DFT results

r²SCAN gives the potassium yttrium bismuth selenide K$_{2}$YBiSe$_{4}$ in P2/m a Γ-point frequency of the computational cell's topmost phonon branch of 192.4 1/cm.
r²SCAN predicts that Fr$_{3}$HBr$_{2}$ in P$\bar{3}$m1 has a Γ-point frequency of the computational cell's topmost phonon branch of 523.5 1/cm.
PET-OMAD-S (machine-learned potential) predicts that Cu2ZnPd in Fm-3m has a Γ-point frequency of the computational cell's topmost phonon branch of 223.9 1/cm.
r²SCAN gives CaZnOS in P3m1 a Γ-point frequency of the computational cell's topmost phonon branch of 540.1 1/cm.
r²SCAN gives Cs$_{2}$NiPdCoS$_{4}$ in C2/m a Γ-point frequency of the computational cell's topmost phonon branch of 370.6 1/cm, a largest on-site spin moment of 1.077 μB and an energy of mixing ΔE$_{mix}$ (reference states: Cs$_{2}$Pd$_{2}$CoS$_{4}$ and Cs$_{2}$Ni$_{2}$CoS$_{4}$, both in space group Fmmm) of -0.481 meV/atom.
HSE gives the cesium tin lead antimonide Cs$_{4}$SnPbSb$_{4}$ in I222 a Γ-point frequency of the computational cell's topmost phonon branch of 175.2 1/cm and an energy of mixing ΔE$_{mix}$ (reference states: Cs$_{2}$SnSb$_{2}$ and Cs$_{2}$PbSb$_{2}$, both in space group Ibam) of 0.461 meV/atom.
PET-OMAD-S (machine-learned potential) predicts that Hg$_{3}$ZnSe$_{2}$STe in Cm has a Γ-point frequency of the computational cell's topmost phonon branch of 268.3 1/cm and an energy of mixing ΔE$_{mix}$ (reference states: Hg$_{3}$ZnS$_{3}$Te and Hg$_{3}$ZnSe$_{3}$Te, both in space group R3m) of 1.707 meV/atom.
GGA-PBEsol gives Mg$_{4}$ZnS$_{2}$SeTe$_{2}$ in Cm a Γ-point frequency of the computational cell's topmost phonon branch of 351.8 1/cm and an energy of mixing ΔE$_{mix}$ (reference states: Zn$_{5}$S$_{2}$SeTe$_{2}$ and Mg$_{5}$S$_{2}$SeTe$_{2}$, both in space group Cm) of 24.95 meV/atom.
HSE predicts that ZnCdAl2Ga2O8 in C2/m has a Γ-point frequency of the computational cell's topmost phonon branch of 731.8 1/cm and an energy of mixing ΔE$_{mix}$ (reference states: ZnCdGa$_{4}$O$_{8}$ and ZnCdAl$_{4}$O$_{8}$, both in space group C2/m) of 18.26 meV/atom.
HSE gives Cs$_{2}$KMoBr$_{3}$F$_{3}$ in Fmm2 a Γ-point frequency of the computational cell's topmost phonon branch of 473.1 1/cm.
MACE-MPA-0 (machine-learned potential) gives θ-MnN (+2.4% biaxial strain in (001), no Poisson relaxation) a Γ-point frequency of the computational cell's topmost phonon branch of 356.8 1/cm, a ΔE vs. the undeformed cell of 8.239 meV/atom and a mean in-plane stress σ$_{∥}$ (positive = tensile) of 6.200 GPa.
PET-OMat-S (machine-learned potential) gives the calcium niobium vanadium oxide Ca$_{3}$NbVO$_{8}$ in Cm a Γ-point frequency of the computational cell's topmost phonon branch of 880.6 1/cm.
HSE gives MnPtBr6 in R-3 a Γ-point frequency of the computational cell's topmost phonon branch of 231.7 1/cm.
r²SCAN gives the magnesium zinc oxide MgZn$_{2}$O$_{3}$ in Immm a Γ-point frequency of the computational cell's topmost phonon branch of 595.3 1/cm.
r²SCAN+D3(BJ) gives the hafnium tin sulfide HfSnS$_{4}$ in P2/m a Γ-point frequency of the computational cell's topmost phonon branch of 339.2 1/cm and an energy of mixing ΔE$_{mix}$ (reference states: HfS$_{2}$ and SnS$_{2}$, both in space group P$\bar{3}$m1) of 59.96 meV/atom.
HSE predicts that W2AlGaS8 in Cm has a Γ-point frequency of the computational cell's topmost phonon branch of 476.1 1/cm and an energy of mixing ΔE$_{mix}$ (reference states: WAlS$_{4}$ and WGaS$_{4}$, both in space group C2/m) of 0.226 meV/atom.
PET-MAD-S 1.6 (machine-learned potential) gives Ca$_{3}$GeO in Imma (at the lattice parameters of Ca$_{3}$SiO) a Γ-point frequency of the computational cell's topmost phonon branch of 394.6 1/cm.
r²SCAN gives KBrF2 in C2/m a Γ-point frequency of the computational cell's topmost phonon branch of 460.6 1/cm.
HSE gives TlCdInI$_{5}$Br in P1 a Γ-point frequency of the computational cell's topmost phonon branch of 150.8 1/cm and an energy of mixing ΔE$_{mix}$ (reference states: TlCdInBr$_{6}$ and TlCdInI$_{6}$, both in space group P312) of 1.061 meV/atom.
rVV10 gives InGaO3 in Cmc21 a Γ-point frequency of the computational cell's topmost phonon branch of 667.7 1/cm.
GGA-PBEsol gives Ga$_{5}$N$_{4}$P in Imm2 a Γ-point frequency of the computational cell's topmost phonon branch of 648.0 1/cm.
HSE gives the barium zirconium tin oxide Ba$_{2}$ZrSnO$_{6}$ in Fm$\bar{3}$m a Γ-point frequency of the computational cell's topmost phonon branch of 789.8 1/cm.
PET-MAD-S 1.6 (machine-learned potential) predicts that Sn$_{3}$C$_{3}$Pb$_{2}$ in R3m has a Γ-point frequency of the computational cell's topmost phonon branch of 1434 1/cm.
r²SCAN predicts that Cu$_{4}$Zn$_{2}$Si$_{2}$SeS$_{7}$ in Pm has a Γ-point frequency of the computational cell's topmost phonon branch of 506.9 1/cm and an energy of mixing ΔE$_{mix}$ (reference states: Cu$_{2}$ZnSiS$_{4}$ and Cu$_{2}$ZnSiSe$_{4}$, both in space group Pmn21) of 5.008 meV/atom.
GGA-PBEsol predicts that Pb4Sn2S2TeSe3 in C2 (remark: doubtful: it relaxed to a cell whose proportions differ from the given one's by over 8%) has a Γ-point frequency of the computational cell's topmost phonon branch of 181.5 1/cm and an energy of mixing ΔE$_{mix}$ (reference states: Pb$_{2}$SnSSe$_{2}$ and Pb$_{2}$SnSTe$_{2}$, both in space group Imm2) of 8.101 meV/atom.
r²SCAN gives SrAs$_{2}$Se$_{2}$S$_{2}$ in P1 a Γ-point frequency of the computational cell's topmost phonon branch of 387.3 1/cm and an energy of mixing ΔE$_{mix}$ (reference states: SrAs$_{2}$S$_{4}$ and SrAs$_{2}$Se$_{4}$, both in space group P1) of -3.424 meV/atom.
HSE predicts that the manganese platinum fluoride MnPtF$_{6}$ in R$\bar{3}$ (+3% strain along [11$\bar{2}$0], no Poisson relaxation) has a Γ-point frequency of the computational cell's topmost phonon branch of 643.1 1/cm and a largest on-site spin moment of 4.427 μB.
MACE-MPA-0 (machine-learned potential) predicts that the lanthanum nickel germanide LaNiGe$_{3}$ in I4mm has a Γ-point frequency of the computational cell's topmost phonon branch of 234.1 1/cm.
r²SCAN predicts that the barium zinc oxide BaZnO$_{2}$ in Cmcm has a Γ-point frequency of the computational cell's topmost phonon branch of 656.3 1/cm.
HSE predicts that the indium cadmium bismuth bromide InCdBiBr$_{6}$ in P312 has a Γ-point frequency of the computational cell's topmost phonon branch of 153.0 1/cm.
GGA-PBEsol predicts that Ga$_{3}$BN$_{4}$ in P$\bar{4}$3m has a Γ-point frequency of the computational cell's topmost phonon branch of 733.9 1/cm and an energy of mixing ΔE$_{mix}$ (reference states: BN and GaN, both in space group F$\bar{4}$3m) of 190.3 meV/atom.
AM05 gives Ga2BiSb in P-4m2 a Γ-point frequency of the computational cell's topmost phonon branch of 201.4 1/cm and an energy of mixing ΔE$_{mix}$ (reference states: GaSb and GaBi, both in space group F$\bar{4}$3m) of 7.016 meV/atom.